DFT results

- Mo2HfSi6 (C222): PET-OMAD-S (machine-learned potential) B_0 176 GPa
- AlSc2N3 (C2/m): PET-OMat-S (machine-learned potential) B_0 209 GPa
- GeC3 (P-4m2): GGA-PBE B_0 255 GPa
- ZnCdMgO3 (P3m1): MACE-MPA-0+D3(BJ) (machine-learned potential) B_0 110 GPa
- Ta6B4AlSi (C2/m): PET-MAD-S 1.6 (machine-learned potential) B_0 188 GPa
- Hg2Zn2Se2TeS (R3m): DFT-LDA B_0 68 GPa
- Ni4Co2PtIrSi8 (Cm): GFN1-xTB (tight binding) (remark: doubtful: it relaxed to a cell whose proportions differ from the given one's by over 8%) B_0 127 GPa
- ordered YSc0.5In1.5N3 (C2): GGA-PBEsol B_0 177 GPa
- Ru2Rh3Co3 (P3m1): PET-OMat-S (machine-learned potential) B_0 188 GPa
- ordered Al0.125Ga0.875P0.25As0.75 (Cm): PET-OMAD-S (machine-learned potential) B_0 67 GPa
- Mn2AuAl (Pmmm): PET-OMat-S (machine-learned potential) B_0 100 GPa
- ordered CaHf0.25Zr0.75Te3 (P-1): PET-MAD-S 1.6 (machine-learned potential) B_0 44 GPa